Computed values

Crystal & Space group & Functional & Volume per atom [Å3/atom] \\
\hline
C1 Ge5 Sn2 & P3m1, No. 156 & PET-OMat-S (machine-learned potential) & 23.9 \\